Calculated properties

Compound & Space group & System & Functional & Remark & Highest-frequency Γ mode without LO–TO splitting [cm⁻¹] \\
\hline
NbPtCu & P-6m2 & - & PBEsol & without LO-TO splitting & 251 \\
KInW2O8 & P-3m1 & - & PET-OMat-S (machine-learned potential) & without LO-TO splitting & 952 \\
trigonal BaCdO$_{2}$ & P3$_{1}$21 & - & PBEsol & without LO-TO splitting & 538 \\
MgAuF4 & P21/c & - & LDA & without LO-TO splitting & 502 \\
orthorhombic Ca$_{4}$OS$_{3}$ & Pmn2$_{1}$ & sheared by +3.6% between the [100] and [010] axes & PBE0 & without LO-TO splitting & 379 \\
2H-AlP & - & P = 1.5 GPa & r2SCAN & without LO-TO splitting & 448 \\
orthorhombic Hf$_{2}$SnTa & Cmcm & - & r2SCAN & without LO-TO splitting & 200 \\
monoclinic Ca$_{6}$S$_{5}$Te & C2/m & - & PBEsol & without LO-TO splitting & 279 \\
tetragonal Cd$_{2}$S$_{4}$Si & I$\bar{4}$2m & - & r2SCAN+D3(BJ)-ATM & without LO-TO splitting & 534 \\
tetragonal Hg$_{2}$NiRh & P4/mmm & - & LDA & without LO-TO splitting & 212 \\
rhombohedral Cd$_{3}$Hg$_{2}$S$_{4}$Se & R3m & +3% (0001) biaxial strain & Stillinger-Weber (force field) & without LO-TO splitting & 360 \\
orthorhombic Ba$_{4}$N$_{2}$Se & Cmcm & - & PET-OMat-S (machine-learned potential) & without LO-TO splitting & 413 \\